Simulation summary

Task: estimate the r2SCAN+rVV10 with HSE06 band edges result for the point defect Se(Hg) in orthorhombic ordered Mg0.75Hg0.25Se (Pmn21, orthorhombic).
Answer: unpaired-electron count n_unp at a net charge of +2 0.00, unpaired-electron count n_unp at a net charge of +1 1, unpaired-electron count n_unp at a net charge of 0 0.00 and unpaired-electron count n_unp at a net charge of -2 0.00

Task: estimate the r2SCAN with HSE06 band edges result for interstitial Al in Y4Al2O9 (P21/c) (remark: further charges may be stable).
Answer: unpaired-electron count n_unp at a net charge of +3 0.00, unpaired-electron count n_unp at a net charge of +1 0.00, unpaired-electron count n_unp at a net charge of 0 1 and unpaired-electron count n_unp at a net charge of -3 0.00

Task: estimate the r2SCAN with HSE06 band edges result for the point defect Co(Rh) in 3R-CuO2Rh.
Answer: unpaired-electron count n_unp at a net charge of 0 0.00 and unpaired-electron count n_unp at a net charge of -1 3

Q: What does r2SCAN with HSE06 band edges give for Cu-site vanadium in tetragonal AsCuGa2Se2 (I-4m2, tetragonal) (remark: further charges may be stable)?
A: The unpaired-electron count n_unp at a net charge of +2 is 2 and the unpaired-electron count n_unp at a net charge of +1 is 3.

Q: What does r2SCAN with HSE06 band edges give for the point defect C(N) in cubic N12P6SZn4 (I-43m, cubic)?
A: The unpaired-electron count n_unp at a net charge of +1 is 0.00, the unpaired-electron count n_unp at a net charge of 0 is 1 and the unpaired-electron count n_unp at a net charge of -1 is 0.00.

Q: What does r2SCAN with HSE06 band edges give for the point defect Be(B) in γ-B3BiO6 (4e site (0.32, 0.66, 0.79)) (remark: further charges may be stable)?
A: The unpaired-electron count n_unp at a net charge of 0 is 1 and the unpaired-electron count n_unp at a net charge of -1 is 0.00.

Q: What does r2SCAN with HSE06 band edges give for Sn vacancy in Cu6SnWS8 (F-43m)?
A: The unpaired-electron count n_unp at a net charge of +2 is 0.00, the unpaired-electron count n_unp at a net charge of +1 is 1, the unpaired-electron count n_unp at a net charge of 0 is 0.00 and the unpaired-electron count n_unp at a net charge of -3 is 1.

Task: estimate the r2SCAN with HSE06 band edges result for the point defect Al(N) in monoclinic Al7N8Y (Cm, monoclinic) (Wyckoff position 2a (0.7, 0, 0.01)).
Answer: unpaired-electron count n_unp at a net charge of +4 0.00, unpaired-electron count n_unp at a net charge of +2 0.00, unpaired-electron count n_unp at a net charge of +1 3, unpaired-electron count n_unp at a net charge of 0 2, unpaired-electron count n_unp at a net charge of -1 1 and unpaired-electron count n_unp at a net charge of -2 0.00

Task: estimate the r2SCAN+rVV10 with HSE06 band edges result for the point defect Mn(Th) in tetragonal BrNTh (P4/nmm, tetragonal) (remark: further charges may be stable).
Answer: unpaired-electron count n_unp at a net charge of +2 1, unpaired-electron count n_unp at a net charge of +1 2, unpaired-electron count n_unp at a net charge of -1 4 and unpaired-electron count n_unp at a net charge of -2 5

Task: estimate the r2SCAN with HSE06 band edges result for the point defect Al(C) in trigonal C2Cs2Pt (P-3m1, trigonal).
Answer: unpaired-electron count n_unp at a net charge of +1 0.00, unpaired-electron count n_unp at a net charge of 0 1 and unpaired-electron count n_unp at a net charge of -1 0.00

Q: What does r2SCAN with HSE06 band edges give for the point defect N(Se) in orthorhombic AlCuSSe (I212121, orthorhombic) (remark: further charges may be stable)?
A: The unpaired-electron count n_unp at a net charge of 0 is 1 and the unpaired-electron count n_unp at a net charge of -1 is 0.00.

Q: What does r2SCAN+rVV10 with HSE06 band edges give for the point defect In(Cd) in tetragonal Ag2CdSiTe4 (I-42m, tetragonal)?
A: The unpaired-electron count n_unp at a net charge of +1 is 0.00, the unpaired-electron count n_unp at a net charge of 0 is 1 and the unpaired-electron count n_unp at a net charge of -1 is 0.00.

Q: What does r2SCAN with HSE06 band edges give for the point defect P(Si) in ringwoodite (Mg2O4Si)?
A: The unpaired-electron count n_unp at a net charge of +1 is 0.00, the unpaired-electron count n_unp at a net charge of 0 is 1 and the unpaired-electron count n_unp at a net charge of -1 is 0.00.

Q: What does r2SCAN with HSE06 band edges give for the point defect As(Ga) in chalcopyrite Ga0.5Al0.5As (remark: further charges may be stable)?
A: The unpaired-electron count n_unp at a net charge of +2 is 0.00, the unpaired-electron count n_unp at a net charge of +1 is 1 and the unpaired-electron count n_unp at a net charge of 0 is 0.00.

Task: estimate the r2SCAN with HSE06 band edges result for the point defect S(i) in corundum-type In2S3 (remark: further charges may be stable).
Answer: unpaired-electron count n_unp at a net charge of +4 0.00, unpaired-electron count n_unp at a net charge of +3 1, unpaired-electron count n_unp at a net charge of +2 0.00 and unpaired-electron count n_unp at a net charge of 0 0.00

Task: estimate the r2SCAN with HSE06 band edges result for N on O's site in cubic SrTiO3 (Pm-3m) (remark: The perfect crystal gains by a distortion that a defect or a carrier set off in another calculation, so it is probably unstable at 0 K, and these numbers are for the undistorted form).
Answer: unpaired-electron count n_unp at a net charge of +3 2, unpaired-electron count n_unp at a net charge of +2 1, unpaired-electron count n_unp at a net charge of +1 0.00 and unpaired-electron count n_unp at a net charge of -1 0.00